| formula | symmetry | system | theory | result |
|---|---|---|---|---|
| trigonal Cr$_4$Co$_2$CAs | No. 164 | - | HSE06 | density of states within about 0.2 eV of the Fermi energy 0.617 states/eV per atom |
| Hf2NbSe2Te4 | P3m1 | +1.5% biaxial strain in the (0001) plane | r²SCAN+D3(BJ) | out-of-plane strain ε$_⊥$ for the (0001) orientation -0.838 % |